First-principles data

According to TASK on r2SCAN geometries, cubic ZnS (F-43m) containing 4.0×10²⁰ cm⁻³ substitutional In on Zn sites (1.56% site fraction) (periodic dopants in the neutral charge state, lattice vectors of the r2SCAN-relaxed undoped host, spin-orbit effects omitted) (remark: not checked against measurements) has a computed mean energy of the majority-spin In s level in the gap above the valence band edge of 2.85 eV, a computed bottom of the majority-spin In s level in the gap above the valence band edge of 2.73 eV, a computed top of the majority-spin In s impurity band in the band gap, measured from the valence band maximum of 2.87 eV, a filling of the majority-spin In s level in the gap of 100 % and an In-projected weight of the majority-spin In s level within the bandgap of 37 %. At the LAK on r2SCAN geometries level, an O atom (bonded to 3 In at 2.09 to 2.19 Å) in amorphous form of In2O3 (non-defective cell, melt-quench realization 5) (remark: such values missed their lab check; a learned potential made the glass) shows a ¹⁷O quadrupolar coupling constant C_Q of 4.40 MHz. At the ωB97M-V/SMD//B3LYP-D4 level, the first transition state in the aqueous oxidation of the Si-Si bond of SiHF2-SiH3 (a cluster model of silicon) by H2SO5 (3 further explicit waters, etchant at 1 mol/L, its parts already together, multistep oxidation; at this point: Si-O forms and H transfer) shows a Wiberg bond index (WBI) for the Si-Si bond to the departing group of 0.90, a partial charge on the central Si from IAO population analysis of 1.32 e, a leaving Si atom charge (IAO) of 0.31 e and a Wiberg bond index of the forming Si–O bond of 0.37. According to r2SCAN on HSE06 geometries, the P-P pair (P_{N}–P_{N}) in GaN (gallium mononitride) (charge +1, spin 1/2, about Cs symmetry, nucleus: Ga with 3 N at 1.92 to 1.93 Å and 1 P at 2.24 Å, 2.24 Å from the atom with the most spin, mean of 2 alike) (remark: this charge is never the stable one) has a C_Q(⁶⁹Ga) of 13.3 MHz and a spin-up minus spin-down electron count in the atom's Voronoi cell of -0.001 electrons. At the LAK on r2SCAN geometries level, an In atom (neighbours O at 2.09, 2.14, 2.14, 2.17 and 2.26 Å; nearest metal Ga at 3.07 Å; 6.3 Å from the defect) at an O vacancy holding one H (charge 0; as H on metal; the missing O was bonded to 2 In and 2 Ga; nearest metals Ga at 1.8 Å, In at 2.0 Å, In at 2.3 Å, Ga at 2.5 Å and Ga at 3.7 Å) in amorphous indium gallium oxide with an atomic In:Ga ratio of 1:2 (remark: a learned potential made the glass; it may ionize in a larger cell; this form is never the stable one in HSE06) shows an integrated s spin density within the atom's PAW sphere of 0.002 electrons, a p spin population ρ_p inside the atom's PAW sphere of 0.000 electrons and a local d spin magnetization in the PAW sphere of 0.000 electrons. According to hybrid DFT (HSE06), Ir on the Al site in AlN (aluminium nitride) (charge +1, spin 1/2, about C1 symmetry, nucleus: N with 3 Al at 1.89 to 1.92 Å and 1 Ir at 1.98 Å, 1.98 Å from the atom with the most spin) has a p contribution to the site's PAW-sphere spin magnetisation of 0.041 electrons. According to DFT (r2SCAN), F trapped at a vacancy of B in TaB2 (P6/mmm) (F next to 1 B) (remark: the real crystal is probably full of vacancies, unlike this ideal one) has a ħω_min of the three F normal modes (frozen host) of 44 meV, an energy quantum of the second-highest of the three localised fluorine vibrations with the host held fixed of 55 meV and a vibrational quantum hν of F in a rigid host (stiffest of three modes) of 62 meV. At the r2SCAN on r2SCAN+rVV10 geometries level, intact adsorbed HBr on fluorinated m-HfO2(001) with 7.6 bridging F/nm² (adsorbate coverage of 0.95 per nm²) (remark: one of several forms of this termination; the surface is metastable, as it has a lower form; at best metastable, as a reacted form is lower) shows a vacuum-level shift upon adsorption (vs. the adsorbate-free surface) of -0.39 eV. At the hybrid DFT (HSE06) level, substitutional W on an Ga site with added H near the amorphous HfO2/amorphous InGa3Zn2O8 interface (a-InGa3Zn2O8 side of interface 1, d = 1.5 Å) (remark: one site in one model; includes a wider rearrangement of the stack; not checked against measurements) shows a H binding energy relative to interstitial H 4.9 Å into a-InGa3Zn2O8, positive if bound, E_F at the VBM of a-InGa3Zn2O8 of 0.45 eV and an E_bind (> 0 if bound) relative to interstitial H 4.9 Å into amorphous InGa3Zn2O8, E_F at CBM (a-InGa3Zn2O8) of 0.45 eV. According to DFT (r2SCAN), an In atom (bonded to 6 O; 2.70 Å from the defect) at an O vacancy with one H 2.2 Å away (charge -1; as H on metal; the missing O was bonded to 4 In; the metals nearest to the vacant site are In at 1.8 Å, In at 2.0 Å, In at 2.4 Å, In at 2.6 Å and In at 3.7 Å) in a-In–Ga–Zn–O with cation ratio In:Ga:Zn = 3:1:1 (remark: not checked against measurements; a learned potential made the glass; it may ionize in a larger cell; metals trap two of the electrons, and in HSE06 such forms are almost never as stable as charge +1; without the cell's charged background, about 0.2 eV higher per unit of positive charge; with the core hole its sign may differ) has an initial-state ΔBE(In 1s) vs. the In mean in the defect-free film of -0.36 eV and an initial-state ΔBE(In 1s) vs. the same atom without the defect of 0.08 eV. According to LAK on r2SCAN geometries, a Ga atom (bonded to 4 O; 2.42 Å from the defect) at interstitial H (charge -1; as a hydroxyl; nearest metals Ga at 2.4 Å, Ga at 2.4 Å, Ga at 2.6 Å, Ga at 2.9 Å and Ga at 3.0 Å) in amorphous gallium zinc oxide with an atomic Ga:Zn ratio of 2:1 (remark: such values missed their lab check; a learned potential made the glass; metals trap two of the electrons; includes a lasting rearrangement of the glass) has a ⁷¹Ga quadrupole coupling constant (C_Q) of 14.0 MHz. At the HSE06 on r2SCAN geometries level, a Ga atom (bonded to 4 O; 3.79 Å from the defect) at interstitial H (charge -1; as H on metal; nearest metals Ga at 1.5 Å, Ga at 3.0 Å, Ga at 3.0 Å, Ga at 3.2 Å and Ga at 3.3 Å) in amorphous indium gallium oxide with an atomic In:Ga ratio of 1:5 (remark: such values missed their lab check; a learned potential made the glass; usually not the lowest form at this charge) shows a ⁷¹Ga quadrupole coupling constant (C_Q) of 23.7 MHz.